First-principles data

HSE06 predicts that As replacing In in InP (charge +1, spin 1/2, about Td symmetry, nucleus: In with 4 P at 2.56 to 2.57 Å, 6.5 Å from the atom with the most spin, mean of 12 alike) (remark: the isotropic part lacks core polarization) has a ¹¹⁵In HFC tensor principal value closest to zero of 15.2 MHz, an intermediate-magnitude principal value of the ¹¹⁵In hyperfine tensor of 15.2 MHz and a largest-magnitude principal component of the indium-115 hyperfine interaction of 18.2 MHz. HSE06 gives a N interstitial defect in bixbyite In2O3 (charge +2, spin 1/2, about C1 symmetry, nucleus: In with 6 O at 2.09 to 2.27 Å, 2.6 Å from the atom with the most spin) (remark: the isotropic part lacks core polarization) a ¹¹⁵In HFC tensor principal value closest to zero of 83.0 MHz, an intermediate-magnitude principal value of the ¹¹⁵In hyperfine tensor of 84.7 MHz and a largest-magnitude principal component of the indium-115 hyperfine interaction of 93.7 MHz.